Calculated properties

Osmium impurity atoms dissolved in dipalladium silicide (Pd2Si) in P-62m, hexagonal (rich limits set by the pure elements or spontaneous vacancies, ignoring other compounds) was studied in DFT (r2SCAN) (remark: this method missed its lab check), where its equilibrium activation energy Q for diffusion via Pd vacancies in the Pd-rich limit, measured from its lowest-energy site equals 2.94 eV and its Si-rich equilibrium activation enthalpy of diffusion via V_Pd, with its most stable site as the zero of energy equals 1.90 eV.
defect complex of C_O and F near the interface of amorphous HfO2 on amorphous InGaZnO4 (0.9 Å into the amorphous InGaZnO4 from interface 1) was studied in DFT (r2SCAN) (remark: one site in one model; not checked against measurements), where its energy required to remove the F atom to a free neutral atom at fixed defect charge -1 equals 4.55 eV.
B on N's site next to N on B's site in h-BN in P63/mmc (at the measured lattice, charge -1, spin 1/2, about C1 symmetry, nucleus: B with 2 N at 1.38 to 1.47 Å and 1 B at 1.60 Å, 1.6 Å from the atom with the most spin) was studied in PBEsol on HSE06 geometries (remark: this charge is never the stable one), where its ¹¹B Fermi contact term A_iso equals -3.30 MHz, its ¹¹B anisotropic hyperfine constant b (A∥ = a + 2b) equals 14.0 MHz, its e²qQ/h for ¹¹B equals 2.70 MHz and its Voronoi spin population of the atom equals 0.216 electrons.
TaI5(ads) → TaI4(ads) + I(ads) on TaSi2(10-12) (Si termination, Si precoverage 11.8 nm⁻²) (1.53 nm² cell) was studied in r2SCAN+rVV10//rev-vdW-DF2 (remark: the same calculation in rev-vdW-DF2 missed its lab check on clean surfaces' barriers; the saddle has no imaginary mode on a rigid slab), where its TS energy vs. gas-phase reactant equals -2.11 eV.
a single S adatom on Pd(100) was studied in DFT-PBEsol, where its closest Pd separation at the energetically most favourable adsorption site equals 2.28 angstrom, its adsorption height at the most stable site, measured from the clean surface's topmost atom equals 1.20 angstrom, its Bader charge at the lowest-energy site equals -0.17 e and its absolute Hirshfeld spin moment of the adatom at its most stable site equals 0.00 μ_B.
Within r2SCAN+rVV10, the band of the antisymmetric Hf-O stretch of O bonded to two Hf (mixed with the antisymmetric Hf-O stretch of O bonded to three Hf; one mode per cell) at the reacting site after the step O-H* + O-Hf(OH)3* → (O)2Hf(OH)2* + H2O (earlier: HfCl4 binds at O-H and loses Cl as HCl, then H2O replaces the grafted group's Cl with OH, releasing HCl (three times)) on hydroxylated monoclinic HfO2(-111), with 2.3 terminal OH and 2.3 bridging OH per nm² (1.3 nm² cell) (remark: the product may have lower forms) is found to have an avg. bond length (stretching bonds) of 1.914 angstrom and an axial component of the bond's Cartesian interatomic force constant of 23.1 eV/Å².
Within r2SCAN + T-matrix and Boltzmann transport, K on Si's site in diamond cubic Si in Fd-3m (neutral, 1 unpaired electron, K relaxed off the site) (remark: this method missed its lab check; leaves out scattering by the defect's spin or reorientation; rough, as an atom is too loosely held to be harmonic) is found to have a defect concentration giving Δκ_L/κ_L,0 = −10% at room temperature of 1.9e+18 cm⁻³ and a defect concentration giving Δκ_L/κ_L,0 = −50% at room temperature of 3.2e+19 cm⁻³.
SiH3SiHSiH3 on the Si-terminated CoSi2(111) surface bearing 0.7 1,4-diisopropyl-1,4-diazabutadiene ligands per nm² (1.49 nm² cell, iPr-dad: 1,4-diisopropyl-1,4-diazabutadiene) was studied in rev-vdW-DF2 (remark: this method missed its lab check on clean surfaces; a pose with a barely broken bond is lower; an adsorbed state may be short-lived; a bond is so stretched that an adsorbate may be little more than its pieces; the clean surface was searched harder than the layer; the clean surface's cell may differ in width), where its adsorption energy relative to that on the clean surface (positive = destabilized) equals 0.26 eV.
Within r2SCAN+rVV10, 4-layer GaS with AbbA CaaC BccB CbbC stacking (sites lettered from the bottom, anions in capitals) (remark: not checked against measurements) is found to have a CBM weight on layer 1 from the bottom of 10 %, a CBM weight on layer 2 from the bottom of 28 %, a CBM weight on layer 3 from the bottom of 44 % and a CBM weight on layer 4 from the bottom of 18 %.
Within rev-vdW-DF2, the dissociation of adsorbed N2O into adsorbed NO and N on Rh(111) at an EtCp precoverage of 1.9 nm⁻² (1.57 nm² cell) (remark: this method missed its lab check on clean surfaces' barriers; the clean surface's cell may differ in width) is found to have a ΔE_TS relative to the clean surface (gas-phase reference for both) of 0.02 eV.
Within ωB97M-V//ωB97X-D3(BJ), the gas-phase dissociative electron attachment e⁻ + SbCl2(NEtMe) → SbCl2⁻ + NEtMe (remark: not checked against measurements; a ground state's spin is unsure) is found to have a thermodynamic energy threshold E_thr at 0 K of 0.47 eV.
Within PBEsol ΔSCF on r2SCAN+rVV10 geometries, a Cl atom (in Cl3H2NTa; bonded to Ta; one of 3 alike) of the adsorbed product of the step N-TaCl4* + NH3 → N-TaCl3(NH2)* + HCl (earlier: TaCl5 binds at N-H and loses Cl as HCl) on β-Si3N4(0001) (6.0 NH2/nm², 6.0 NH/nm²) (coverage 0.67 per nm²) (remark: not checked against measurements; the product may have lower forms) is found to have a Cl 2p3/2 BE shift from the 5-atom average of Cl bonded to Ta in gas-phase TaCl5 of -3.46 eV.
Within r2SCAN on r2SCAN+rVV10 geometries, intact adsorbed Mo(NtBu)2(NMe2)2 on low-cristobalite SiO2 (101) facet carrying trimethylsilyloxy groups at 2.4/nm² and OH at 2.4/nm² (coverage 0.61 per nm²) (remark: one of several forms of this termination) is found to have a ΔVL on adsorption with respect to the adsorbate-free substrate of 0.02 eV.
an Ta atom dissolved interstitially in amorphous Si3N4 (mean over cells' lowest sites) was studied in DD-PBE0 on r2SCAN geometries (remark: not checked against measurements; a learned potential made the glass; the guest binds to a flaw of the glass in some cells; charge or spin leaves the guest in some cells), where its charge-state transition level (+1/0) referenced to the VBM equals 2.81 eV.
B bound to the Ti vacancy in pentatitanium trisilicide (Ti5Si3) in P63/mcm, hexagonal (the lowest of the inequivalent Ti sites, B next to 1 Si and 8 Ti, one Si atom moved from its own site to a site of Ti) was studied in DFT (r2SCAN) (remark: not checked against measurements; a site further from the vacancy may bind it more), where its interstitial B–vacancy binding energy without zero-point correction (positive = attractive) equals -1.08 eV and its binding energy E_b between the vacancy and the B interstitial (zero-point vibrations included, positive if binding is favourable) equals -1.05 eV.
Within PBE0-D3(BJ)//ωB97X-D3(BJ), the gas-phase reaction MoH2Cp2 + Si(NH2)(OSiH3)3 → MoH2(NH2)Cp + Si(OSiH3)3(cyclo[CHCHCHCHCH]) (second reactant: a molecular model of an amino group on oxide; surface modeled: silicon oxynitride) (remark: not checked against measurements; the saddle lies below the separated products; another of the model's groups binds in the highest saddle, which may lie too low; part of the path wasn't followed, so the barrier may be higher) is found to have an enthalpy of the singlet transition state relative to the separated reactants at 298 K of 219.9 kJ/mol.
Within HISS + one-dimensional multiphonon theory with HSE06 coupling, Zn on Sn's site in rutile SnO2 in P42/mnm (net spin 2 μB at charge 0 and 1 μB at charge -1) (remark: the same atoms are lower as another defect; other routes probably dominate; depends on where the coupling is taken; such values missed their lab check badly, and real capture can be far faster) is found to have a σ_n(T = 300 K) for direct multiphonon capture of an electron at a defect of charge 0 of 2e-18 cm².
Within LDA on r2SCAN+rVV10 geometries, an unsupported 6-cation-layer (010) slab cleaved from ferroelectric o-ZrO2 (Pca21) (polar axis c, 2×1 cell, bare, doped with 2 Y for Zr and 1 O vacancy per 54 Å² cell, dopants in the second cation layer) (remark: the same calculation in r2SCAN+rVV10 missed its lab check; the doped film is only metastable; the doped film is only metastable with the dopants in the middle; includes a rearrangement of a face with the dopants in the middle) is found to have an energy change on moving Y from the middle of the film to this layer (negative if favorable) of 0.193 eV per Y.
A C atom (bonded to H, N and C; one of 2 alike) of intact adsorbed pyridine on hydroxylated hexagonal La2O3(0001) with a surface OH concentration of 10.0 × 10¹⁴ cm⁻² (coverage 0.83 per nm²) was studied in r2SCAN ΔSCF on r2SCAN+rVV10 geometries (remark: not checked against measurements; one of several forms of this termination; the surface is metastable, as it has a lower form; a little less sure, as it converged slowly), where its C 1s core-level shift relative to C bound to H, N and C in pyridine vapour equals -1.11 eV and its final-state (screening) part of the C 1s shift (relative to C bonded to H, N and C in gaseous pyridine) equals -1.24 eV.
gaseous mmp (name: 1-methoxy-2-methyl-2-propoxyl radical) was studied in G0W0@ωB97X-D3(BJ)//ωB97X-D3(BJ) (remark: not checked against measurements), where its electron binding energy of occupied level 19, numbered downward from the highest with degenerate levels taken together equals 16.6 eV, its electron binding energy of occupied level 20, numbered downward from the highest with degenerate levels taken together equals 16.8 eV, its electron binding energy of occupied level 21, numbered downward from the highest with degenerate levels taken together equals 18.5 eV, its electron binding energy of occupied level 22, numbered downward from the highest with degenerate levels taken together equals 21.4 eV, its electron binding energy of occupied level 23, numbered downward from the highest with degenerate levels taken together equals 22.8 eV and its electron binding energy of occupied level 24, numbered downward from the highest with degenerate levels taken together equals 23.4 eV.
One impact of a neutral 50 eV Ar atom on Si0.5Ge0.5(100)-(2×1), with one Cl on each dimer atom (incident along the normal, aimed at a point 0.1 Å from the highest atom, which is Cl, on a line that passes 0.10 Å from Cl 2.0 Å above the top and 0.75 Å from Ge at the top, slab at 0 K) was studied in r2SCAN molecular dynamics (remark: one trajectory, not a mean), where its nearest approach of the impinging particle to any chlorine atom equals 1.33 angstrom, its nearest approach of the impinging particle to any germanium atom equals 3.13 angstrom, its largest kinetic energy acquired by a recoiling Si atom of the target equals 8.75 eV, its largest kinetic energy acquired by a recoiling Ge atom of the target equals 27.54 eV and its largest kinetic energy acquired by a recoiling Cl atom of the target equals 27.55 eV.
Within optB86b-vdW on r2SCAN geometries, Mg diffusing by the vacancy mechanism in AlTi2N in P63/mmc, hexagonal (on Al's site, paired with a vacancy of Al) (remark: not checked against measurements) is found to have a solute–vacancy binding enthalpy at 0 K (positive when the pair is bound) of -0.04 eV.
An O atom (bonded to 1 In and 2 Ga; 3.98 Å from the defect) at an O vacancy holding one H (charge -1; as H on metal; the missing O was bonded to 2 In and 2 Ga; nearest metals In at 1.8 Å, Ga at 2.0 Å, In at 2.1 Å, Ga at 2.5 Å and Ga at 3.7 Å) in amorphous In-Ga oxide (In:Ga = 1:2) was studied in DFT (r2SCAN) (remark: such values missed their lab check; a learned potential made the glass; metals trap two of the electrons, and in HSE06 such forms are almost never as stable as charge +1), where its ¹⁷O QCC (C_Q) equals 5.13 MHz and its electric field gradient asymmetry parameter equals 0.57.
Within PBEsol ΔSCF on r2SCAN+rVV10 geometries, a C atom (in C3H7O; bonded to H, O and 2 C) of reacted iPrOH (split into C3H7O (on Ga) and H (on N)) on pristine GaN (10-10) facet (coverage 1.01 per nm²) (remark: not checked against measurements; other products may be lower) is found to have a C 1s CLS vs. gaseous iPrOH (C bonded to H, O and 2 C) of -1.70 eV.